Calculated properties

Compound; Case; Theory; Remark; Result
anatase-type TiO2 with a clean exposed (101) plane; ordered monolayer of the phosphonic acid C12H24F3O3P (R-PO(OH)2 → RPO3H* + H*, R = 12,12,12-trifluorododecyl, H* on a surface anion), 3.88 molecules per nm², 3 per cell; BEEF-vdW on rev-vdW-DF2 geometries; "this kind of calculation missed its lab check; such changes were mostly too negative; protons moved, so the layer isn't quite the equation's product"; surface-dipole contribution to the work function change on coating (vacuum-level step, no band bending) -0.35 eV
uncoated GaN(10-10) substrate; ordered monolayer of the thiol C10H5F17S (R-SH → RS* + H*, R = 1H,1H,2H,2H-perfluorodecyl, H* on a surface anion), 3.04 molecules per nm², 1 per cell; rev-vdW-DF2; "this kind of calculation missed its lab check; such changes were mostly too negative"; surface-dipole contribution to the work function change on coating (vacuum-level step, no band bending) 0.16 eV
pristine (111) facet of Pd; ordered monolayer of the thiol C4H10S (R-SH → RS* + ½ H2, R = butyl), 5.09 molecules per nm², 1 per cell; optB88-vdW on rev-vdW-DF2 geometries; "this kind of calculation missed its lab check; r2SCAN+rVV10's magnetism here may be an artefact; such changes were mostly too negative; noisy by about 0.05 eV"; Φ_coated − Φ_uncoated -1.73 eV
pristine (111) facet of Al; ordered monolayer of the sulfonic acid C12H26O3S (R-SO3H → RSO3* + ½ H2, R = dodecyl), 3.63 molecules per nm², 1 per cell; rev-vdW-DF2; "this kind of calculation missed its lab check; such changes were mostly too negative; a thicker slab binds a little more weakly"; Φ_coated − Φ_uncoated -1.10 eV
hydroxylated monoclinic HfO2(-111), with 2.3 terminal OH and 2.3 bridging OH per nm²; ordered monolayer of the silanetriol C18H40O3Si (O-H* + R-Si(OH)3 → O-Si(OH)2R* + H2O, R = octadecyl), 2.29 molecules per nm², 1 per cell; rev-vdW-DF2; "this kind of calculation missed its lab check; such changes were mostly too negative; the silanes aren't cross-linked; protons moved, so the layer isn't quite the equation's product; includes a rearrangement of the surface"; surface-dipole contribution to the work function change on coating (vacuum-level step, no band bending) -1.31 eV
bare monoclinic ZrO2(001); ordered monolayer of the sulfonic acid C8H18O3S (R-SO3H → RSO3* + H*, R = octyl, H* on a surface anion), 2.48 molecules per nm², 2 per cell; optB88-vdW on rev-vdW-DF2 geometries; "this kind of calculation missed its lab check; such changes were mostly too negative; the surface may rebuild to a lower form; includes a rearrangement of the surface"; surface-dipole contribution to the work function change on coating (vacuum-level step, no band bending) -1.05 eV
pristine (110) facet of Ta; ordered monolayer of the phosphonic acid C11H26NO3P (R-PO(OH)2 → RPO3H* + ½ H2, R = 11-aminoundecyl), 4.35 molecules per nm², 1 per cell; optB88-vdW on rev-vdW-DF2 geometries; "this kind of calculation missed its lab check; such changes were mostly too negative; noisy by about 0.05 eV"; Φ_coated − Φ_uncoated -1.98 eV
bare tetragonal SrTiO3(001), SrO-ended; ordered monolayer of the alcohol C12H26O (R-OH → RO* + H*, R = dodecyl, H* on a surface anion), 4.95 molecules per nm², 3 per cell; BEEF-vdW on rev-vdW-DF2 geometries; "this kind of calculation missed its lab check; such changes were mostly too negative"; surface-dipole contribution to the work function change on coating (vacuum-level step, no band bending) 1.88 eV
pristine (111) facet of Rh; ordered monolayer of the alcohol C8H18O (R-OH → RO* + ½ H2, R = octyl), 4.6 molecules per nm², 2 per cell; r²SCAN+rVV10 on rev-vdW-DF2 geometries; "this kind of calculation missed its lab check; such changes were mostly too negative"; Φ_coated − Φ_uncoated -1.48 eV
pristine (111) facet of Ir; ordered monolayer of the thiol C11H24OS (R-SH → RS* + ½ H2, R = 11-hydroxyundecyl), 4.49 molecules per nm², 2 per cell; r²SCAN+rVV10 on rev-vdW-DF2 geometries; "this kind of calculation missed its lab check; such changes were mostly too negative"; Φ_coated − Φ_uncoated -2.36 eV
pristine (111) facet of Au; ordered monolayer of the phosphonic acid C4H11O3P (R-PO(OH)2 → RPO3* + H2, R = butyl), 3.92 molecules per nm², 2 per cell; rev-vdW-DF2; "this kind of calculation missed its lab check; such changes were mostly too negative; without the herringbone reconstruction"; Φ_coated − Φ_uncoated 0.03 eV
pristine (100) facet of Cu; ordered monolayer of the sulfonic acid C10H5F17O3S (R-SO3H → RSO3* + ½ H2, R = 1H,1H,2H,2H-perfluorodecyl), 2.63 molecules per nm², 1 per cell; BEEF-vdW on rev-vdW-DF2 geometries; "this kind of calculation missed its lab check; such changes were mostly too negative"; Φ_coated − Φ_uncoated 0.25 eV